Calculated properties

PBEsol+DMFT gives Co1 Cr7 [P4/mmm, #123] (intermediate pair) a largest lasting moment of a d shell in the paramagnet of 1.024 μB and a largest instantaneous moment of a d shell of 2.152 μB.

r²SCAN gives the (100) surface of YScAs [P4/nmm] (10.2 Å film) a work function of 3.42 eV.

r²SCAN+D4 gives a neutral O vacancy (site 2 of 4) in Cu4 Ga1 In3 O8 [P2/m, #10] (32-atom cell, chemical potentials of the pure elements) a formation energy of 4.32 eV.

r²SCAN gives a (010) film of InAuZrTe3 (about 8 Å thick (on the ordered crystal's own axes), with Ag for the outermost In) a calculated band gap of 0.00 eV.

r²SCAN gives a neutral Mg vacancy (next to 2 Ga and 10 Mg) in Cr1 Ga1 Mg14 [P$\bar{6}$m2, #187] (supercell size: 32 atoms) (remark: doubtful) a net spin moment of the cell of 8.176 μB.

SCAN+rVV10 predicts that Hf1 N1 Zr3 [Pm$\bar{3}$m, #221] has a density of states within about 0.4 eV of the Fermi level of 0.824 states/eV per atom.

r²SCAN predicts that the Al2 Cu1 I1 Se3 (010) surface [Cm, #8] (9.7 Å thick layer) has an electron affinity of 4.05 eV.

rMGGAC predicts that Sr substituting for Y in hexagonal YH3O3 [P63/m] (1 in 4) has a calculated widest gap near the Fermi level of 4.603 eV and a calculated gap between filled and empty levels of 0.000 eV.

r²SCAN predicts that the Ga5 Mn1 Sc6 (001) surface [Immm, #71] (13.9 Å thick layer) has a density of states within about 0.2 eV of the Fermi level of 0.381 states/eV per atom.

GGA-PBEsol gives a neutral Fe vacancy (next to 2 Co, 4 Fe, 2 Mn and 4 Ni) in MnFe4CoNi2 [P2/m] (32-atom cell) (remark: doubtful) a density of states within about 0.4 eV of the Fermi level of 1.152 states/eV per atom, a spin polarisation near the Fermi level of -8.66 %, a net spin moment of the cell of 32.37 μB and a largest spin moment on one atom of 2.523 μB.

MS-B86bl gives the Hg1 Te2 Zn1 (110) surface [I$\bar{4}$2d, #122] (6.7 Å thick layer) an ionization potential of 5.02 eV.

GGA-PBEsol predicts that Bi1 Cd1 Cu1 [F$\bar{4}$3m, #216] has a volume of 22.0 Å³/atom.

optB88-vdW predicts that the (110) surface of RuSn [Pm-3m] (9.0 Å film) (remark: doubtful: it includes the strain energy of another functional's geometry) has a surface energy of 0.94 J/m2.

r²SCAN+D3(BJ)-ATM predicts that Ge3 Nb1 Si1 Ti1 [C2, #5] has a density of states within about 0.4 eV of the Fermi level of 0.315 states/eV per atom.

vdW-DF3-opt2 predicts that the Rh1 Ti7 (100) surface [Immm, #71] (4.6 Å thick layer) (remark: doubtful: it includes the strain energy of another functional's geometry) has a surface energy of 2.20 J/m2.

SevenNet-0 (machine-learned potential) gives Cu2SnP2 [P-3m1] a shear modulus (Hill average) of 29.67 GPa, a Young's modulus (Hill average) of 81.60 GPa, an elastic constant C11 of 149.6 GPa, an elastic constant C12 of 88.32 GPa, an elastic constant C13 of 84.20 GPa and an elastic constant C33 of 166.5 GPa.

r²SCAN+SOC predicts that the Ag2 Pd1 Sn1 (11$\bar{2}$0) surface [P$\bar{6}$m2, #187] (6.0 Å thick layer) (remark: doubtful: it includes the strain energy of another functional's geometry) has a surface energy of 0.67 J/m2.

r²SCAN predicts that the (001) surface of NbVSi [Pnma] (3.9 Å film) has a calculated band gap of 0.00 eV.

r²SCAN predicts that B24C5As [Cm] (middle pair) (remark: doubtful: the cells may differ in a second way, such as a distortion that only some of them made, so their differences needn't come from the stated change) has a lattice constant a of 10.39 Å, a lattice constant b of 11.44 Å and a lattice constant c of 8.910 Å.

PET-OMat-S (machine-learned potential) predicts that Ag4Te11SI4 [P1] (far pair) has an interaction energy of the pair (negative for attraction) of -0.040 eV.

AM05 predicts that a Zn atom occupying an Ag lattice site in Ag3 Pd1 [P6$_{3}$/mmc, #194] (substituted fraction x = 1/18) (remark: doubtful: it includes the strain energy of another functional's geometry) has a substitution energy of -0.60 eV.

r²SCAN predicts that the Ag1 Sr4 (010) surface [Fdd2, #43] (11.3 Å thick layer) has a work function of 2.51 eV.

MACE-MPA-0 (machine-learned potential) gives a P atom occupying a Ge lattice site in Ge1 Si7 [P2/c, #13] (substituted fraction x = 1/4) a substitution energy of -0.08 eV.

SevenNet-l3i5 (machine-learned potential) predicts that Ni3Ge2 [R-3m] has a bulk modulus of 141 GPa.

r²SCAN gives Hf3 O1 Zn1 [Cmcm, #63] a density of states within about 0.2 eV of the Fermi level of 0.516 states/eV per atom.

GGA-PBEsol gives europium stannate [Fd$\bar{3}$m, #227] a lattice constant a of 10.49 Å. In the lab, it shows a = 10.474 Å (pyrochlore).

HSE12s predicts that the anticotunnite lithium oxide (010) surface (9.3 Å thick layer) has an ionization potential of 4.84 eV.

PET-OMat-S (machine-learned potential) gives the Al1 Ni2 V1 (110) surface [P4/mmm, #123] (9.3 Å thick layer) a surface energy of 2.14 J/m2.

r²SCAN predicts that a neutral O vacancy (next to 1 Bi, 1 In and 1 Ru) in Bi1 In2 O8 Ru1 [Cmmm, #65] (24-atom cell, chemical potentials of the pure elements) (remark: doubtful: the cells may be in different spin or electronic states, so their differences needn't come from the stated change) has a formation energy of 1.89 eV.

GGA-PBEsol predicts that an Ag atom occupying a Ti lattice site in Mo4 Ti1 [R$\bar{3}$m, #166] (substituted fraction x = 1/7) has a density of states within about 0.4 eV of the Fermi level of 0.649 states/eV per atom.

MACE-MPA-0 (machine-learned potential) gives Hf1 O2 Ti5 Zr2 [I4/mmm, #139] a volume of 15.8 Å³/atom.

r²SCAN-L gives a neutral N vacancy (site 2 of 4) in N3 Nb2 Ta1 [Imm2, #44] (supercell size: 24 atoms) a density of states within about 0.4 eV of the Fermi level of 0.276 states/eV per atom.